When orthorhombic La2BiInO7 (Imma) is calculated with r2SCAN meta-GGA, the density ρ is 7.28 g/cm³, the E_hull (compound itself excluded from the hull) is -24 meV per atom and the cohesive energy E_c is 5.43 eV per atom. We ran r2SCAN meta-GGA on the (010) surface of NaLaMgTeO6 (Pc) and found that its ionization energy is 6.6 eV. We ran r2SCAN+rVV10 on monoclinic Y2Bi4S9 (C2/m) and found that its modulus of rigidity (G) is 20 GPa and its Young modulus is 50 GPa. We ran r2SCAN meta-GGA on BaLaMgAsO6 (F-43m) and found that its enthalpy of formation is -2.8 eV per atom. We ran r2SCAN meta-GGA on HgPtO2 (P21/c) and found that its density ρ is 11.85 g/cm³, its E_hull (compound itself excluded from the hull) is 62 meV per atom and its cohesive energy E_c is 3.43 eV per atom. When Li3Mg12FeO16 (Im-3m) is calculated with r2SCAN+U, the enthalpy of formation is -2.7 eV per atom. When CuV2O6 (P-1) is calculated with r2SCAN meta-GGA, the theoretical energy band gap is 1.2 eV. We ran r2SCAN+rVV10 on K3TaF8 (P63mc) and found that its enthalpy of formation is -3.4 eV per atom. When tetragonal Na17CaMg18RhBi17 (P4mm) is calculated with r2SCAN+rVV10, the density ρ is 4.97 g/cm³, the E_hull (compound itself excluded from the hull) is 43 meV per atom, the cohesive energy E_c is 2.40 eV per atom and the density of states at the Fermi energy is 0.04 per eV per atom. When the orthorhombic SrAl2O4(111) surface (Pnma) is calculated with r2SCAN meta-GGA, the surface energy is 1.2 J m-2. We ran r2SCAN meta-GGA on the (112) surface of MnNiSi (Pnma) and found that its surface energy is 1.9 J m-2. When tetragonal Mg5Rh2Pt4Tl (P4/mmm) is calculated with GGA-PBEsol, the net spin moment is 0.0 μB per atom. When trigonal Co2ReO4(OH)3 (P-3) is calculated with r2SCAN+U+rVV10, the bulk modulus is 26 GPa. When triclinic Hf5Sn7O24 (P1) is calculated with r2SCAN+rVV10, the net spin moment is 0.0 μB per atom. When monoclinic MgSi30As34 (C2/m) is calculated with r2SCAN+rVV10, the cell volume per atom is 23 Å^3/atom. We ran r2SCAN meta-GGA on the rhombohedral Mg2Pt13Ag5(0001) surface (R3m) and found that its r²SCAN adsorption energy of H2O is -0.34 eV, its r²SCAN adsorption energy of NH3 is -0.88 eV and its r²SCAN relative adsorption energy ΔΔE_ads(H2O − NH3) is 0.55 eV. We ran r2SCAN+rVV10 on monoclinic SnO(SeO4) (C2/c) and found that its splitting between the lowest and next conduction bands at the conduction band minimum is 1.69 eV, its minimum VB1–VB2 splitting over states near the VBM is 0.15 eV, its minimum eigenvalue of the hole effective-mass tensor is 2.28 m_e, its maximum eigenvalue of the hole effective-mass tensor is 16.02 m_e, its abs(E_v↑ − E_v↓) is 0.00 eV and its energy separation to the next band at the valence band maximum is 0.42 eV. We ran r2SCAN meta-GGA on rhombohedral Pt13Ag13B (R3) and found that its cell volume per atom is 16 Å^3/atom. When LiAlSi2C3 (Cmc21) is calculated with r2SCAN meta-GGA, the cell volume per atom is 10 Å^3/atom. When hexagonal ZnBe3Te4 (P6_3mc) is calculated with r2SCAN meta-GGA, the density ρ is 5.20 g/cm³, the E_hull (compound itself excluded from the hull) is 17 meV per atom and the cohesive energy E_c is 3.22 eV per atom. We ran r2SCAN meta-GGA on triclinic RbSr4GdAg6(AsO4)6 (P-1) and found that its density ρ is 5.39 g/cm³, its E_hull (compound itself excluded from the hull) is 47 meV per atom and its cohesive energy E_c is 4.50 eV per atom. When Ba4MgTeO8 (Cmmm) is calculated with r2SCAN+rVV10, the density ρ is 6.25 g/cm³, the E_hull (compound itself excluded from the hull) is 3 meV per atom and the cohesive energy E_c is 5.25 eV per atom. We ran r2SCAN meta-GGA on the (11-20) surface of C14 ZrAl2 (P63/mmc) and found that its vacuum work function is 4.3 eV. When an arsenic-for-selenium substitution in orthorhombic CuMgZn2AlSe2S3 (C222_1) is calculated with r2SCAN, against HSE06's band edges, the acceptor ionization energy ΔE_A from the valence band edge is 0.58 eV, the depth of the deepest CTL from the closest band edge is 0.58 eV, the peak position of the acceptor luminescence band is 1.83 eV and the classical capture barrier is 2.08 eV. When hexagonal KSr5Mn6O18 (P6_3/mcm) is calculated with r2SCAN+U, the maximum on-site magnetic moment is 2.50 μ_B, the saturation magnetic polarisation J_s is 0.00 T, the abs(P(E_F)) is 0.00 % and the E(lowest non-FM order) − E(FM) is -59 meV per magnetic atom. When triclinic CsCu3Co4Mn2O12 (P-1) is calculated with r2SCAN+U, the modulus of rigidity (G) is 39 GPa and the Young modulus is 103 GPa. We ran r2SCAN+rVV10 on the orthorhombic MgScInS4(110) surface (Imma) and found that its surface energy is 0.7 J m-2. When Sr4ZrIr2O9 (P321) is calculated with HSE06 hybrid DFT, the theoretical energy band gap is 3.6 eV. When trigonal CsMg6Hf11Cd3ZnB30 (P31m) is calculated with r2SCAN meta-GGA, the ⟨γ⟩_Wulff is 0.60 J m-2, the Wulff area ratio A_{hkl}/A_total for the dominant form is 81 %, the particle flatness (Wulff model) is 8.23, the elongation of the Wulff shape is 1 and the equilibrium morphology sphericity is 0.49. When orthorhombic HfNiSi (Pnma) is calculated with r2SCAN, from the Fermi surface, the average unscreened plasma frequency is 1.11 eV. We ran r2SCAN meta-GGA on the monoclinic CrNb10VAsTe15(20-1) surface (Pm) and found that its E_ad of N using r²SCAN is 1.00 eV. When orthorhombic Zn2Al3Sb3Te2 (Cmc2_1) is calculated with r2SCAN+rVV10, the cell volume per atom is 29 Å^3/atom.